{"formula": "ordered In₀.₆Al₀.₄P₀.₄As₀.₆", "sg": "No. 44", "case": "+3% [100]/[001] shear strain", "xc": "HSE06", "calculated direct band gap [eV]": 1.427, "strain-induced change in total energy [meV atom⁻¹]": 3.364, "shearing stress (τ) [GPa]": 1.435}
{"formula": "ZrO2", "sg": "P42/nmc", "case": "+2% uniaxial strain along [100]", "xc": "HSE06", "calculated direct band gap [eV]": 5.704, "observed": "ZrO2 (tetragonal, P42/nmc): smallest direct gap = 5.87 eV (film, nanostructure, 5 nm layers in Al2O3 nanolaminate, Al2O3 absorption subtracted, optical transmission and reflection)"}
{"formula": "Ga₄P₃Bi", "sg": "No. 215", "xc": "HSE06", "calculated direct band gap [eV]": 0.654}
{"formula": "ZrCu₂Cl₆", "sg": "No. 146", "xc": "HSE06+D3(BJ)", "calculated direct band gap [eV]": 3.305, "hole effective mass (harmonic mean over directions) [m₀]": 1.731}
{"formula": "Ca2TiGeO6", "sg": "Fm-3m", "xc": "HSE06", "calculated direct band gap [eV]": 4.542, "hole effective mass (harmonic mean over directions) [m₀]": 1.040}
{"formula": "germania", "sg": "No. 72", "case": "at 6 GPa", "xc": "HSE06+D3", "calculated direct band gap [eV]": 4.632, "observed": "GeO2 (rutile, P42/mnm) at ambient pressure: band gap = 4.68 eV"}
{"formula": "Ga₄In₂P₃Sb₃", "sg": "No. 156", "xc": "HSE06", "calculated direct band gap [eV]": 0.267}
{"formula": "Al₂GaP₃", "sg": "No. 119", "case": "(001)-plane biaxial strain: +1%", "xc": "HSE06", "calculated direct band gap [eV]": 2.472}
{"formula": "HZnOF", "sg": "No. 62", "case": "+4.5% [100]/[010] shear strain", "xc": "HSE06", "calculated direct band gap [eV]": 4.770, "strain-induced change in total energy [meV atom⁻¹]": 1.946, "shearing stress (τ) [GPa]": 1.442}
{"formula": "GaYF₆", "sg": "No. 225", "xc": "HSE06", "calculated direct band gap [eV]": 8.996}
{"formula": "ordered Mg₀.₅Zn₀.₅S", "sg": "No. 156", "xc": "DD-RSH-CAM", "calculated direct band gap [eV]": 4.407}
{"formula": "ordered Sn₀.₅Ge₁.₅SiN₄", "sg": "No. 160", "xc": "HSE06", "calculated direct band gap [eV]": 3.354}
{"formula": "Ga₂MgSiN₄", "sg": "No. 121", "case": "(001)-plane biaxial strain: -1.5%", "xc": "r2SCAN0", "calculated direct band gap [eV]": 5.532}
{"formula": "Cu₂SrSiSe₂Te₂", "sg": "No. 5", "case": "using the BaCu₂SiSe₂Te₂ cell parameters", "xc": "DSH", "calculated direct band gap [eV]": 2.674}
{"formula": "Ca₂RbCl₅", "sg": "No. 71", "case": "at 1.5 GPa", "xc": "LDA", "calculated direct band gap [eV]": 4.588}
{"formula": "CdRb₂F₂I₂", "sg": "No. 139", "case": "-1.5% (001) biaxial strain, out-of-plane dimension fixed", "xc": "HSE06", "calculated direct band gap [eV]": 3.647}
{"formula": "ferruccite (NaBF4)", "sg": "Cmcm", "xc": "r2SCAN+D4", "calculated direct band gap [eV]": 9.447}
{"formula": "Zn₆CdS₇", "sg": "No. 160", "xc": "PBE0", "calculated direct band gap [eV]": 3.424, "G_VRH [GPa]": 31.39, "Hill-averaged Young's modulus [GPa]": 82.35, "elastic stiffness c11 [GPa]": 121.5, "elastic stiffness c12 [GPa]": 50.39, "elastic stiffness c13 [GPa]": 43.85}
{"formula": "Na₃HF₂", "sg": "No. 71", "case": "+1.6% strain along the [001] axis, no transverse cell relaxation", "xc": "r2SCAN", "calculated direct band gap [eV]": 5.967}
{"formula": "zinc zirconate", "sg": "No. 62", "xc": "HSE03", "calculated direct band gap [eV]": 4.596}
{"formula": "B3 beryllium selenide", "case": "+1.6% (110) biaxial strain, out-of-plane dimension fixed", "xc": "DD-RSH-CAM", "calculated direct band gap [eV]": 5.475, "observed": "unstrained BeSe (zincblende, F-43m): smallest direct gap = 5.5 eV (direct gap at zone centre)"}
{"formula": "ordered In₀.₅Al₀.₅Sb", "sg": "No. 160", "xc": "HSE06", "calculated direct band gap [eV]": 1.022}
{"formula": "CdAgCl3", "sg": "P-31m", "xc": "evGW0@r2SCAN", "calculated direct band gap [eV]": 4.555}
{"formula": "YNaK₂I₆", "sg": "No. 146", "xc": "GW (G0W0 from r2SCAN)", "calculated direct band gap [eV]": 5.897}
{"formula": "Zn₃PI₃", "sg": "No. 6", "xc": "TASK", "calculated direct band gap [eV]": 3.454}
{"formula": "Li₂SiSe₃", "sg": "No. 44", "xc": "HSE06", "calculated direct band gap [eV]": 1.807, "hole effective mass (harmonic mean over directions) [m₀]": 0.820}
{"formula": "CuAuCs₄As₂", "sg": "No. 12", "case": "+1.5% [100] uniaxial strain", "xc": "r2SCAN", "calculated direct band gap [eV]": 1.237}
{"formula": "magnesium telluride", "sg": "No. 136", "xc": "mBEEF", "calculated direct band gap [eV]": 3.412, "observed": "MgTe (zincblende, F-43m): band gap = 3.4 eV (direct, low temperature)"}
{"formula": "rubidium hexafluorotantalate", "sg": "No. 225", "case": "+3% [111] uniaxial strain", "xc": "HSE06", "calculated direct band gap [eV]": 8.805}
{"formula": "Pt₂HfO₆", "sg": "No. 162", "xc": "BLYP", "calculated direct band gap [eV]": 1.409}
{"formula": "gallium trichloride", "sg": "No. 2", "case": "at 3 GPa", "xc": "DD-r2SCANH+SOC", "calculated direct band gap [eV]": 6.655}
{"formula": "BiAl₂SbO₈", "sg": "No. 65", "xc": "PBE0-1/3", "calculated direct band gap [eV]": 3.628}